Simulation summary

[HISS] Mo2P3 (P-6m2): DOS within ~0.2 eV of EF = 0.139 states/eV per atom
[HSE12s] Y2Ni2Sn (Immm): DOS within ~0.2 eV of EF = 0.347 states/eV per atom
[LDA+SOC] TiAg (Pmma), (010) plane strained biaxially by -1.2%: DOS within ~0.2 eV of EF = 1.367 states/eV per atom, maximum atom-resolved spin moment = 0.513 μ_B, maximum on-site orbital magnetic moment (absolute value) = 0.005 μ_B
[r2SCAN+SOC] BaAlAu2Zn (I-4m2), at the lattice parameters of BaMgAu2Zn: DOS within ~0.2 eV of EF = 0.434 states/eV per atom
[r2SCAN+rVV10] Zr2S3Te (P3m1): DOS within ~0.2 eV of EF = 0.220 states/eV per atom, G_Hill = 18.50 GPa, modulus of elasticity (Hill average) = 46.67 GPa, C11 = 111.5 GPa, C12 = 25.18 GPa, C13 = 10.71 GPa
[PBEsol+SOC] TiNb2Cr (P4/mmm), at the lattice parameters of TiV2Cr: DOS within ~0.2 eV of EF = 1.213 states/eV per atom
[HLE17] Cd3SSeTe (P3m1): DOS within ~0.2 eV of EF = 0.148 states/eV per atom
[MS-PBEl] infinite-layer CaCuO2, uniaxially strained by -1% along [100]: DOS within ~0.2 eV of EF = 0.172 states/eV per atom, ⟨vF⟩ = 6.911 10⁵ m/s, total energy per atom referenced to zero strain = 1.040 meV/atom, uniaxial stress (+ tensile, − compressive) = -2.316 GPa